Computed values

Crystal & Method & d_min(C–Cu), adsorbate C to surface Cu [Å] & Intra-adsorbate C–C bond length [Å] \\
\hline
C2 on Cu(111) & rev-vdW-DF2 & 1.93 & 1.30 \\